First-principles data

We ran r2SCAN meta-GGA on half-Heusler YNiSb (+0.8% biaxial strain in the (001) plane) and found that its harmonic mean of the directional hole effective masses is 0.229 m0, its energy difference ΔE with respect to the unstrained lattice is 1.807 meV per atom and its average in-plane stress (tensile positive) is 1.780 GPa. When ordered Hf₀.₅Ti₀.₅Pt₅ [C2/m] is calculated with DFT (PBEsol), the theoretical bandgap is 0.00 eV. When rock-salt cadmium telluride [Fm-3m] (+0.75% biaxial strain in the (111) plane) is calculated with HSE06 hybrid DFT, the theoretical bandgap is 0.00 eV. Experimentally, unstrained CdTe (phase not stated) has a band gap of 1.5 eV (bulk crystal). When strontium iron niobate [C2/m] is calculated with HSE06 hybrid DFT (remark: not the ground state), the length of lattice vector a is 9.695 angstrom, the lattice parameter b is 5.598 angstrom, the c-axis lattice parameter is 5.622 angstrom, the ρ is 5.610 g/cm³, the average nearest-neighbor distance is 2.092 angstrom and the interaxial angle β in the conventional cell is 125.4 °. We ran M06-SX on C₆H₁₁NO₂ [Pna2₁] (at 8 GPa) and found that its theoretical Eg^dir is 6.714 eV. When ZrSeTe [P-1] (on the lattice of ReSeTe) is calculated with rev-vdW-DF2, the density of states within about 0.4 eV of the Fermi energy is 0.418 states/eV per atom. We ran SCAN+rVV10 on tetragonal strontium hafnate and found that its harmonic mean of the directional hole effective masses is 2.148 m0. When Sr₂ZrIrO₆ [C2/m] (at 6 GPa) is calculated with r2SCAN meta-GGA, the distance from oxygen to the furthest atom in its first coordination sphere is 2.051 angstrom and the relative volume change is -3.096 %. We ran DFT-LDA on lithium hydride [Fm-3m] and found that its incompressibility is 41 GPa. In experiments on it, the bulk modulus is 31.5 GPa (single crystal, 298 K, 7Li isotope, adiabatic). We ran r2SCAN meta-GGA on Ta4AuC2Sb [P-6m2] and found that its formation energy per atom is -0.42 eV per atom. We ran DFT (PBEsol) on Hf3Ta2Co2 [C2/m] and found that its density of states within about 0.2 eV of the Fermi energy is 0.810 states/eV per atom. We ran SevenNet-0 (machine-learned potential) on Y₂NiAl₄Ge₂ [I4/mmm] and found that its elastic stiffness coefficient c44 is 11.32 GPa, its Poisson's ratio (Voigt–Reuss–Hill average) is 0.388, its longitudinal wave speed cL in a polycrystal is 4.677 km s⁻¹, its shear sound speed (polycrystalline) is 2.004 km s⁻¹ and its elastic Debye temperature θD is 254.0 K. When Pd2AuIn [P4/mmm] is calculated with HSE06 hybrid DFT, the theoretical bandgap is 0.00 eV. We ran M05-2X on Al₄Se₄TeS [Pmm2] (+3% biaxial strain in the (100) plane) and found that its theoretical Eg^dir is 5.479 eV. We ran DFT (PBEsol) on Cu₃TlS₆ [Cmmm] and found that its ρ is 5.367 g/cm³, its average nearest-neighbor distance is 2.340 angstrom, its c-axis lattice parameter is 3.757 angstrom and its Tl-site bond length averaged over the 8 nearest neighbours is 2.849 angstrom. When HfSi₃C₄ [Amm2] (Pm order) is calculated with HSE06 hybrid DFT, the strong optical absorption onset E_onset at 10 μm⁻¹ is 3.531 eV, the reflectance (589 nm) is 24.32 %, the refractive index at 589 nm is 2.946, the imaginary part of the refractive index at 589 nm is 0.000, the refractive index at 193 nm is 2.950 and the imaginary part of the refractive index at 193 nm is 1.695.